Calculated properties

Q: What does DFT (r2SCAN) give for La2Pd2GeSb (space group P-6m2, No. 187)?
A: The field gradient Vzz (La) is -2.38 ×10²¹ V/m², the field gradient's asymmetry (La) is 0.00, the quadrupole coupling size (La) is 11.9 MHz, the highest NQR line (La) is 2.54 MHz, the field gradient Vzz (Ge) is -3.72 ×10²¹ V/m² and the field gradient's asymmetry (Ge) is 0.00.

Q: What does DFT (r2SCAN) give for Sc8TiGa2 (space group C2/m, No. 12)?
A: The electrons outside the atoms per formula unit is 0.58.

Task: estimate the DFT (r2SCAN) result for Sr6CaMg2 (space group C2/m, No. 12).
Answer: shear modulus 6.4 GPa, Young's modulus 16.7 GPa, Poisson ratio 0.31, density 2.44 g/cm³, hydrostatic bulk modulus 14.7 GPa and universal anisotropy index 4.0

Task: estimate the DFT (r2SCAN) result for Mg2NbRh4In (space group P4/mmm, No. 123).
Answer: field gradient Vzz (Nb) 1.02 ×10²¹ V/m², field gradient's asymmetry (Nb) 0.00, quadrupole coupling size (Nb) 7.87 MHz, highest NQR line (Nb) 1.31 MHz, field gradient Vzz (Rh) -4.15 ×10²¹ V/m² and field gradient's asymmetry (Rh) 0.97

Q: What does DFT (r2SCAN) give for Pd6Cu5Zn (space group Cmmm, No. 65)?
A: The plasma frequency is 5.74 eV, the rms Fermi velocity is 8.71 ×10⁵ m/s, the resistivity times mean free path is 13.2 ×10⁻¹⁶ Ω m², the lowest plasma frequency is 5.70 eV, the highest plasma frequency is 5.78 eV and the resistivity times mean free path along best axis is 12.9 ×10⁻¹⁶ Ω m².

Task: estimate the r2SCAN+rVV10 result for Tl2CrNpSe4 (space group P2/m, No. 10).
Answer: energy of formation -0.97 eV per atom

Task: estimate the DFT (r2SCAN) result for NbNi3Ga2 (space group P4/mmm, No. 123).
Answer: states at the Fermi level 0.68 per eV per atom

Task: estimate the DFT (r2SCAN) result for Y3GeS2 (space group P-3m1).
Answer: reflectance (450 nm) 29 %, reflectance (550 nm) 34 %, reflectance (633 nm) 37 % and reflectance (650 nm) 36 %